Simulation summary

Within r²SCAN+rVV10, Ge2Si9C (space group No. 156) is found to have a calculated VBM–CBM gap of 0.00 eV. Within GW (G0W0 from LDA), InAlPSb (space group Pmm2) is found to have a calculated VBM–CBM gap of 0.51 eV. Within HSE, GeSi2O6 (space group No. 5) (+2.4% uniaxial strain along [100]) is found to have a calculated VBM–CBM gap of 6.44 eV. TiPtSi (space group Pnma) (+1.6% biaxial strain in the (001) plane) was studied in HSE, where its calculated VBM–CBM gap equals 0.23 eV. When Si (Fd-3m) is measured, the band gap is 1.12 eV (cubic, 298 K). Within HSE06@PBE, diamond cubic Si (space group No. 227) is found to have a calculated VBM–CBM gap of 1.17 eV. Within GW (G0W0 from PBE), WMoSTe3 (space group No. 156) (+2% uniaxial strain along [11-20]) is found to have a calculated VBM–CBM gap of 0.75 eV. CuAlO2 (space group Pna21) (+3% biaxial strain in the (010) plane, other dimensions held) was studied in WC, where its calculated VBM–CBM gap equals 0.74 eV. YScGaN3 (space group No. 65) was studied in HSE, where its calculated VBM–CBM gap equals 1.56 eV.